crystal, symmetry, case, theory, remark, hafnium-177 hyperfine interaction tensor eigenvalue closest to zero [MHz], principal component of A(¹⁷⁷Hf) with the second-largest magnitude [MHz], ¹⁷⁷Hf principal hyperfine coupling constant (largest in magnitude) [MHz]
monoclinic HfO2, P21/c, "Ti on Hf's site next to Zr on Hf's site, charge -2, spin 1, about C1 symmetry, nucleus: Hf with 7 O at 2.05 to 2.27 Å, 3.39 Å from the atom with the most spin", DFT-HSE06, hardly checked against measurements for such a metal; the isotropic part lacks core polarization, 2.52, 2.68, 2.80